Computed values

PET-OMat-S (machine-learned potential) gives Mg<sub>4</sub>Ni<sub>3</sub>In [P4/mmm] a lowest zone-centre optic mode frequency (negative when imaginary) of 89.58 cm^-1. PET-OMat-S (machine-learned potential) predicts that La<sub>3</sub>Fe<sub>2</sub>Ge<sub>2</sub> [Immm] has a lowest zone-centre optic mode frequency (negative when imaginary) of 54.57 cm^-1. PET-MAD-S 1.6 (machine-learned potential) gives W<sub>3</sub>MoSi<sub>2</sub> [Fmm2] a lowest zone-centre optic mode frequency (negative when imaginary) of 115.2 cm^-1. MACE-MPA-0 (machine-learned potential) predicts that TiRuFeGe [F-43m] has a lowest zone-centre optic mode frequency (negative when imaginary) of 216.6 cm^-1. GGA-PBEsol gives W<sub>2</sub>MnPtNi<sub>2</sub> [P4mm] (remark: not the ground state) a lowest zone-centre optic mode frequency (negative when imaginary) of 66.93 cm^-1. DFT-LDA predicts that MgHg<sub>3</sub>SSe<sub>3</sub> [P3m1] has a lowest zone-centre optic mode frequency (negative when imaginary) of 19.32 cm^-1. GGA-PBEsol gives Zr<sub>4</sub>N<sub>2</sub>O<sub>5</sub> [I4cm] a lowest zone-centre optic mode frequency (negative when imaginary) of 130.8 cm^-1. GGA-PBEsol predicts that CaSbO3 [C2/m] has a lowest zone-centre optic mode frequency (negative when imaginary) of 16.12 cm^-1, an ε<sub>∞</sub> (isotropic average) of 5.993 and a directionally averaged long-wavelength refractive index of 2.448. HSE06 hybrid DFT predicts that Li<sub>3</sub>AcAs<sub>2</sub> [P-3m1] has a lowest zone-centre optic mode frequency (negative when imaginary) of 93.70 cm^-1. r2SCAN meta-GGA gives YI3 [P63/m] a lowest zone-centre optic mode frequency (negative when imaginary) of 25.27 cm^-1. r²SCAN+D3(BJ) gives C<sub>10</sub>H<sub>16</sub>N<sub>2</sub>O<sub>3</sub>S<sub>4</sub> [C2/c] a lowest zone-centre optic mode frequency (negative when imaginary) of 32.89 cm^-1. GGA-PBEsol predicts that Li<sub>2</sub>LaYS<sub>4</sub> [I-4m2] has a lowest zone-centre optic mode frequency (negative when imaginary) of 82.36 cm^-1. r²SCAN+D3(BJ) predicts that Si<sub>2</sub>H<sub>2</sub>Cl<sub>4</sub> [P2<sub>1</sub>/c] (at 2 GPa) has a lowest zone-centre optic mode frequency (negative when imaginary) of 46.57 cm^-1. GGA-PBEsol gives rutile nickel fluoride [P4<sub>2</sub>/mnm] (remark: doubtful) a lowest zone-centre optic mode frequency (negative when imaginary) of 49.32 cm^-1. PET-OMat-S (machine-learned potential) gives V9Cu [Cmmm] a lowest zone-centre optic mode frequency (negative when imaginary) of 35.58 cm^-1. SevenNet-0 (machine-learned potential) gives CsZnInCl<sub>6</sub> [P312] a lowest zone-centre optic mode frequency (negative when imaginary) of 44.79 cm^-1. GGA-PBEsol gives FeCu12In3 [P4/mmm] a lowest zone-centre optic mode frequency (negative when imaginary) of 59.97 cm^-1. GGA-PBEsol gives Ca3TeO6 [R-3] a lowest zone-centre optic mode frequency (negative when imaginary) of 138.2 cm^-1, an ε<sub>∞</sub> (isotropic average) of 3.673, a directionally averaged long-wavelength refractive index of 1.917 and a birefringence Δn (n<sub>e</sub> − n<sub>o</sub>) of 0.003. GGA-PBEsol gives CuSiAsS [R3m] a lowest zone-centre optic mode frequency (negative when imaginary) of 71.17 cm^-1, a strong optical absorption onset E<sub>onset</sub> at 10 μm⁻¹ of 1.626 eV, a reflectivity at 589 nm of 36.00 %, an optical constant n at 589 nm of 3.878, a k (589 nm) of 0.667 and an optical constant n at 193 nm of 1.788. SevenNet-l3i5 (machine-learned potential) predicts that Sn<sub>6</sub>CuTeSe [P-6] has a lowest zone-centre optic mode frequency (negative when imaginary) of -70.24 cm^-1. rVV10 predicts that C<sub>20</sub>H<sub>16</sub>Cl<sub>4</sub>Cu<sub>4</sub>P<sub>4</sub> [P-1] has a lowest zone-centre optic mode frequency (negative when imaginary) of 27.95 cm^-1. SevenNet-0 (machine-learned potential) predicts that Ni<sub>4</sub>CuAl<sub>3</sub> [Pmmm] has a lowest zone-centre optic mode frequency (negative when imaginary) of 70.39 cm^-1. SevenNet-0 (machine-learned potential) predicts that ZrMn<sub>6</sub>GaSi<sub>5</sub> [P-6m2] has a lowest zone-centre optic mode frequency (negative when imaginary) of -49.61 cm^-1. MACE-MPA-0 (machine-learned potential) gives CrPd5P [P4/mmm] a lowest zone-centre optic mode frequency (negative when imaginary) of 73.27 cm^-1. BEEF-vdW gives CaZrN<sub>2</sub> [R-3m] (on the lattice of SrZrN2) a lowest zone-centre optic mode frequency (negative when imaginary) of -95.39 cm^-1. PET-OMat-S (machine-learned potential) gives antifluorite magnesium plumbide a lowest zone-centre optic mode frequency (negative when imaginary) of 160.4 cm^-1. EAM (force field) gives W2MoCo [R-3m] a lowest zone-centre optic mode frequency (negative when imaginary) of 54.74 cm^-1. rVV10 predicts that C6H14N2Te10 [P-1] has a lowest zone-centre optic mode frequency (negative when imaginary) of 32.17 cm^-1. GGA-PBEsol predicts that W<sub>2</sub>Mn<sub>3</sub>Au [P6<sub>3</sub>/mmc] has a lowest zone-centre optic mode frequency (negative when imaginary) of 60.31 cm^-1. PET-MAD-S 1.6 (machine-learned potential) gives V6Pb2O [P-3m1] a lowest zone-centre optic mode frequency (negative when imaginary) of 82.50 cm^-1. PET-OMat-S (machine-learned potential) predicts that Mg<sub>2</sub>MnAs<sub>2</sub>O<sub>8</sub> [P-1] has a lowest zone-centre optic mode frequency (negative when imaginary) of -72.18 cm^-1. rVV10 gives Ga2Sc2Se3Te3 [P2/m] a lowest zone-centre optic mode frequency (negative when imaginary) of -89.78 cm^-1.